* Hf3Se4 in Cmmm: DFT-r2SCAN net moment 0.0 μB per atom
* Ga4SnSb2Te in I-42m, tetragonal: a photovoltaic cell's simulation (drift-diffusion, with HSE06's gap and AMSET on r²SCAN's bands) cell efficiency under the laser at 520 nm 10.3 %, fill factor under the laser at 520 nm 67 %, short-circuit current per watt under the laser at 520 nm 419 mA/W, open-circuit voltage under the laser at 520 nm 0.37 V
* SrB2S4 in P21/c, monoclinic: DFT-r2SCAN net moment 0.0 μB per atom
* MgGeF6 in R-3, rhombohedral: r²SCAN+rVV10 shear modulus 43 GPa, Young's modulus 93 GPa
* Ac6PtTe5 in C2/m, monoclinic: HSE06 with spin-orbit coupling calculated band gap 0.0 eV
* Pr3CoO6 in Cmc21, orthorhombic: r²SCAN+U density 6.24 g/cm³, energy above competing phases 13 meV/atom
* Sr3(BO3)2 in R-3c, rhombohedral: derived from the RPA on formation and cohesion (on r²SCAN's orbitals) formation energy per O atom by the RPA -5.76 eV
* cubic SrCrO3: DFT-r2SCAN volume 11 Å³ per atom
* MgV2O4 in I41/a, tetragonal: r²SCAN+U bulk modulus 177 GPa
* MgFeGaO4 in Imma, orthorhombic: r²SCAN+U energy of formation -2.3 eV per atom
* Rb3(CO3)F in R-3c, rhombohedral: diffusion Monte Carlo on cohesion (with LDA's fixed nodes, against r²SCAN) correction by diffusion Monte Carlo to the cohesive energy 0.02 eV per atom
* MgGa2SiN4 in I-42m, tetragonal: DFT-r2SCAN bulk modulus 194 GPa
* chalcopyrite CaGeN2 (110): DFT-r2SCAN ionization potential 4.6 eV
* MnVO4 in Imma, orthorhombic, start: r²SCAN: DFT (r²SCAN) band gap of the r2SCAN run from which G0W0 starts 1.14 eV
* L12 Co3Pt, j: 1.25, double counting: fixed, bands: r2scan, kelvin: 600: r²SCAN+DMFT at 600 K with J = 1.25 eV and a fixed double counting, paramagnetic paramagnet's gap by DMFT 0.0 eV, paramagnet's largest lasting local moment along one axis by DMFT 1.21 μB, largest instantaneous local moment along one axis by DMFT 1.80 μB
* WRu7 in P-6m2, hexagonal: DFT-r2SCAN density 13.43 g/cm³, energy above competing phases -5 meV/atom, cohesive energy 6.54 eV/atom, states at Fermi level 0.76 per eV per atom
* brownmillerite-type Sr2In2O5: DFT-HSE06 calculated band gap 2.4 eV
* MgAu2SnS4 in P-42m: DFT-r2SCAN net moment 0.0 μB per atom
* NdCo9Ga4 in I4/mcm: DFT-r2SCAN (remark: 4f moments left out; the magnetic order is undecided) net moment 1.0 μB per atom
* Hf5Ge3 (0001) in P63/mcm, hexagonal: DFT-PBEsol surface energy 2.0 J/m²
* CeRuGe5 in C2/m, monoclinic: DFT-r2SCAN (remark: the magnetic order is undecided) net moment 0.0 μB per atom
* GaTeCl in Pnnm: r²SCAN+rVV10 energy of formation -0.9 eV per atom
* NaCu3Ni4O12 in Im-3: r²SCAN+DMFT at 600 K, paramagnetic mass enhancement by DMFT 1.45, electronic heat capacity coefficient γ by DMFT, per formula unit 30.8 mJ/(mol K²), largest instantaneous local moment along one axis by DMFT 1.23 μB, paramagnet's largest lasting local moment along one axis by DMFT 0.26 μB, paramagnet's gap by DMFT 0.0 eV
* L12 Fe3Ge: DFT-r2SCAN bulk modulus 167 GPa